r²SCAN+rVV10 predicts that the reaction Si-H + H2O → Si-OH + H2 of one molecule with one Si-H bond in hydrogenated amorphous silicon carbon nitride (SiCN:H) with 39 at.% H (model composition Si₃₆N₂₂C₂₈H₅₄) (at one 1.5 Å bond picked as typical, with the attacked Si bonded to 1 H, 1 N and 2 C, and the leaving H to 1 Si, with the molecule beside it, before it reacts) (remark: the glass is a bond-switching model) has a partial charge of the attacked silicon from Bader analysis of 2.77 e, a QTAIM charge of the leaving H atom of -0.67 e, a net Bader charge on the reacting molecule's O of -1.24 e and an AIM charge on the hydrogen atom being transferred of 0.61 e.
r²SCAN+rVV10 gives the reaction Si-Si + NH3 → Si-NH2 + H-Si of one molecule with one Si-Si bond in amorphous SiC:H with a hydrogen content of 42 at.% (simulation cell Si₄₀C₄₄H₆₀) (at one 2.47 Å bond picked for a low transition state, with the attacked Si bonded to 3 C and 1 Si, and the leaving Si to 3 C and 1 Si at angles of 101°, 110° and 119° to the bond, before the molecule comes) (remark: the glass is a bond-switching model) a partial charge of the attacked silicon from Bader analysis of 2.02 e and a QTAIM charge of the leaving Si atom of 1.96 e.
r²SCAN+rVV10 gives the reaction Si-O + H2S → Si-SH + H-O of one molecule with one Si-O bond in low-k organosilicate glass (SiCOH) with a 2:3 CH3:Si ratio (Si₂₇C₁₈O₄₅H₅₄ supercell) (at one 1.62 Å bond picked as typical, with the attacked Si bonded to 3 O and 1 C, and the leaving O to 2 Si at an angle of 150° to the bond, before the molecule comes) (remark: the glass is a bond-switching model) a partial charge of the attacked silicon from Bader analysis of 3.16 e and a QTAIM charge of the leaving O atom of -1.64 e.